{"compound": "GaAs", "space_group": "F-43m", "system": "ordered alloy with Se on 1 of 8 As sites, neutral Ga8As7Se cell of symmetry F-43m", "method": "r2SCAN", "remark": "good to about 1 Å³", "misfit volume per Se solute atom with respect to the pure host [Å^3]": 8.7}
{"compound": "ruthenium metal (Ru)", "space_group": "P63/mmc, hexagonal", "system": "ordered alloy with Se substituting for 1 of 16 Ru atoms, neutral Ru15Se cell of symmetry Pm", "method": "r2SCAN", "remark": "good to about 1 Å³", "misfit volume per Se solute atom with respect to the pure host [Å^3]": 3.0}